First-principles data

PBE+D4 predicts that AlN (ε_biax = +3.6% in the (0001) plane) has a lowest optical-branch frequency at the BZ center (negative for an imaginary mode) of 250.6 1/cm and a direction-averaged optical dielectric constant of 4.610. Measurements on unstrained AlN (P63mc) find an electronic permittivity of 4.6.

GGA-PBE gives Li6HgO4 [P42/nmc] a lowest optical-branch frequency at the BZ center (negative for an imaginary mode) of -117.5 1/cm, a direction-averaged optical dielectric constant of 3.929 and a n_∞ (orientational average) of 1.982.

SevenNet-l3i5 (machine-learned potential) predicts that AuPbOF [P4/nmm] has a lowest optical-branch frequency at the BZ center (negative for an imaginary mode) of -229.0 1/cm.

vdW-DF-C09 gives CoFeF4 [Cmmm] a lowest optical-branch frequency at the BZ center (negative for an imaginary mode) of -68.98 1/cm.

PET-OMat-S (machine-learned potential) predicts that VMoC2 [R-3m] has a lowest optical-branch frequency at the BZ center (negative for an imaginary mode) of -61.59 1/cm.

DFT-LDA predicts that Pb3S2Se [P-3m1] has a lowest optical-branch frequency at the BZ center (negative for an imaginary mode) of 52.72 1/cm.

GGA-PBEsol gives a two-dimensional crystal of FeBrCl a lowest optical-branch frequency at the BZ center (negative for an imaginary mode) of -37.15 1/cm.

rVV10 predicts that Pb2OSe [P-4m2] (in the Pb2OS lattice) has a lowest optical-branch frequency at the BZ center (negative for an imaginary mode) of -123.2 1/cm.

r²SCAN gives YbSi [Cmcm] (uniaxial strain ∥ [100]: +0.8%) a lowest optical-branch frequency at the BZ center (negative for an imaginary mode) of 83.78 1/cm.

r²SCAN predicts that Sr6CN2Se [P4/mmm] has a lowest optical-branch frequency at the BZ center (negative for an imaginary mode) of -161.5 1/cm.

DFT-LDA gives a two-dimensional crystal of Al2SeS a lowest optical-branch frequency at the BZ center (negative for an imaginary mode) of 72.29 1/cm.

DFT-LDA gives half-Heusler BiCoZr (uniaxial strain ∥ [110]: -0.75%) a lowest optical-branch frequency at the BZ center (negative for an imaginary mode) of 187.1 1/cm.

GGA-PBEsol gives Zn2MgSe3 [P3m1] a lowest optical-branch frequency at the BZ center (negative for an imaginary mode) of 29.32 1/cm, a direction-averaged optical dielectric constant of 6.437 and a n_∞ (orientational average) of 2.537.

PET-OMat-S (machine-learned potential) predicts that AgNiSn [I4/mmm] has a lowest optical-branch frequency at the BZ center (negative for an imaginary mode) of 66.50 1/cm.

MACE-MPA-0 (machine-learned potential) predicts that Nb2Zr4CN5 [P-3m1] has a lowest optical-branch frequency at the BZ center (negative for an imaginary mode) of 82.54 1/cm.

r²SCAN predicts that Ba2LaSbO6 [R-3] has a lowest optical-branch frequency at the BZ center (negative for an imaginary mode) of 34.98 1/cm.

DFT-LDA gives BN [P-6m2] (ε_biax = +2% in the (0001) plane, all other strains zero) a lowest optical-branch frequency at the BZ center (negative for an imaginary mode) of 44.91 1/cm.

r²SCAN predicts that marcasite FeS2 [Pnnm] has a lowest optical-branch frequency at the BZ center (negative for an imaginary mode) of 211.6 1/cm.

MACE-MPA-0 (machine-learned potential) predicts that ZrSc2BaO6 [R32] has a lowest optical-branch frequency at the BZ center (negative for an imaginary mode) of -246.9 1/cm.

optB88-vdW gives LiRbO [P63/mmc] a lowest optical-branch frequency at the BZ center (negative for an imaginary mode) of 60.99 1/cm.

MEAM (force field) gives L10 PtFe [P4/mmm] (ε_biax = +1.6% in the (001) plane) a lowest optical-branch frequency at the BZ center (negative for an imaginary mode) of 182.6 1/cm.

MACE-MPA-0 (machine-learned potential) predicts that hexagonal close-packed Ir has a lowest optical-branch frequency at the BZ center (negative for an imaginary mode) of 99.85 1/cm.

GGA-PBE predicts that Hf2BaSrO6 [P4/mmm] has a lowest optical-branch frequency at the BZ center (negative for an imaginary mode) of 40.79 1/cm.

MACE-MPA-0 (machine-learned potential) gives ZnMgO2 [P3m1] (ε_biax = +1% in the (11-20) plane) a lowest optical-branch frequency at the BZ center (negative for an imaginary mode) of 126.3 1/cm.